First-principles data

| Formula | Case | Functional | Remark | Result |
|---|---|---|---|---|
| the aqueous cleavage of the Hf-O bond of Hf(OH)3-OTi(OH)3 (a cluster model of doped or mixed HfO2) by H3PO4 | 3 further explicit waters, etchant at 1 mol/L, an alternative to the lowest path found, a path on which the metal first binds the new group | ωB97M-V/SMD//B3LYP-D4 | this method missed its lab check; the metal has fewer neighbors than in many solids, so may react far more easily than its film; the metal may hold too few waters; ωB97M-V's barriers on metals are below measured ones; forms with a further bridge, which can be much lower, were left out | Gibbs energy of activation at 25 °C taken as the largest increase from the reactants or any preceding minimum 68.9 kJ/mol |
| the aqueous oxidation of the Si-Si bond of SiHF2-SiH3 (a cluster model of silicon) by ClO⁻ | 3 further explicit waters, etchant at 1 mol/L, multistep oxidation | PBE0-D3(BJ)/SMD//B3LYP-D4 | this method missed its lab check; another path, with a much lower barrier, may be taken instead; a deeper minimum may come first, from which it would be higher; rough, as its top isn't a saddle; only the oxidant's O transfer was searched, and its Cl transfer may be much faster | Gibbs energy of activation at 25 °C taken as the largest increase from the reactants or any preceding minimum 38.6 kJ/mol; log10 of the per-bond transition state theory rate in s⁻¹ at 25 °C in 1 M etchant 6.0 |
| oxidation of the Si-Ge bond of SiH(GeH3)(OH)-GeH3, a molecular model of SiGe, by CH₃C(O)OOH with HF in aqueous solution | 3 extra explicit water molecules, etchant 1 M with components pre-complexed, non-lowest alternative, multi-step oxidation | PBE0-D3(BJ)/SMD//B3LYP-D4 | this method missed its lab check; ωB97M-V's barriers for Ge and SiGe are far above those from measured etch rates | Gibbs energy of activation at 25 °C taken as the largest increase from the reactants or any preceding minimum 74.6 kJ/mol |
| the aqueous cleavage of the As-O bond of As(OH)2-OAs(OH)2 (a cluster model of the native oxide of a III-V compound of As) by OH⁻ | 3 further explicit waters, etchant at 1 mol/L, associative path | r2SCAN-D4/SMD//B3LYP-D4 | this method missed its lab check | Gibbs energy of activation at 25 °C taken as the largest increase from the reactants or any preceding minimum 46.2 kJ/mol; log10 of the per-bond transition state theory rate in s⁻¹ at 25 °C in 1 M etchant 4.7 |
| aqueous Si–Si hydrolysis of the silicon model cluster SiH(SiH3)2–SiH3 | model with 2 extra explicit waters, reacting directly in pure water without forming an adduct | DLPNO-CCSD(T)/CBS//B3LYP-D4 plus ωB97M-V/SMD solvation | this method missed its lab check | Gibbs energy of activation at 25 °C taken as the largest increase from the reactants or any preceding minimum 169.2 kJ/mol; log10 of the Eyring rate constant per bond (s⁻¹) in pure water at 25 °C -16.8 |
| Si-N bond breaking by acid hydrolysis (H3O⁺ in water, Si3N4 cluster model Si(NH2)2(OH)-NHSiH3) | with 4 extra explicit solvent waters and 1 molar etchant, a second alternative (associative) to the lowest-lying pathway found | r2SCAN-D4/SMD//B3LYP-D4 | this method missed its lab check; ωB97M-V's Si-N barriers are far below those from measured etch rates | Gibbs energy of activation at 25 °C taken as the largest increase from the reactants or any preceding minimum 56.8 kJ/mol |
| Ge-Se bond breaking by acid hydrolysis (H3O⁺, aqueous) in the GeH2(OH)-SeGeH3 cluster model of GeSe | 3 extra explicit H2O, [etchant] = 1 M, associative alternative to the lowest pathway found | ωB97M-V/C-PCM//B3LYP-D4 | this method missed its lab check; a structure keeps a stray imaginary mode; probably too high, as the hydronium must stay beside the bond | Gibbs energy of activation at 25 °C taken as the largest increase from the reactants or any preceding minimum 117.2 kJ/mol |
| the aqueous cleavage of the Ge-O bond of Ge(OH)3-OSiH3 (a cluster model of SiGe's oxide) by water | 6 further explicit waters, in pure water, associative path | LC-ωPBE-D3(BJ)/SMD//B3LYP-D4 | this method missed its lab check | Gibbs energy of activation at 25 °C taken as the largest increase from the reactants or any preceding minimum 47.1 kJ/mol; log10 of the Eyring rate constant per bond (s⁻¹) in pure water at 25 °C 4.5 |